Simulation summary

| Compound | Symmetry | System | experiment | Method | Remark | Result |
|---|---|---|---|---|---|---|
| MgRhSb | F-43m | Ca substituting for Mg, 1 in 8 | - | r2SCAN+D3(BJ) | - | substitution energy -0.24 eV |
| Ag5Cd | C2/m | - | - | r2SCAN-L | - | density of states within about 0.4 eV of the Fermi level 0.278 states/eV per atom |
| TaSn3S8 | C2/m | sheet, 1 layer | - | r2SCAN+D3(BJ) | - | density of states within about 0.2 eV of the Fermi level 0.140 states/eV per atom |
| beta-ZnP2 | - | Cl substituting for P (site 3 of 4), 1 in every 16 substituted | - | r2SCAN meta-GGA | - | lattice constant a 8.582 Å; lattice constant b 7.358 Å; lattice constant c 7.633 Å; mean distance from the doped site to its 4 nearest neighbours 2.741 Å; change in volume per atom 0.244 % |
| TiMo3S8 | No. 25 | neutral missing S atom (site 1 of 4), vs. pure elements, 24 atoms/cell | - | r2SCAN+D3(BJ) | - | formation energy 2.61 eV |
| Li2PbGeCl6 | No. 146 | Ga substituting for Ge, 1 in every 4 substituted | - | r2SCANh | - | computed gap between filled and empty levels 1.877 eV; net spin moment of the cell 1 μB; largest spin moment on one atom 0.368 μB |
| Mg5CdY8Ag2 | No. 139 | - | - | r2SCAN meta-GGA | - | formation energy -0.22 eV per atom |
| Mg4La2PtCu | No. 38 | - | - | r2SCAN+SOC | - | formation energy -0.46 eV per atom |
| c-BN | - | - | refractive index 2.12 (cubic) | HSE06+BSE | - | refractive index at 589 nm with excitons 2.145 |
| Pt4Pd3Sb | C2/m | - | - | HSE06 hybrid DFT | - | density of states within about 0.4 eV of the Fermi level 0.670 states/eV per atom |
| (10-11)-oriented RuNi2Cu2 surface | No. 166 | 4.4 Å slab | - | rev-vdW-DF2 | - | computed band gap 0.00 eV |
| (1 0 0)-oriented BaIrRhP2 surface | No. 119 | 7.8 Å slab | - | r2SCAN meta-GGA | doubtful: the cells may differ in a second way, such as a distortion that only some of them made, so their differences needn't come from the stated change | surface energy 0.94 J/m² |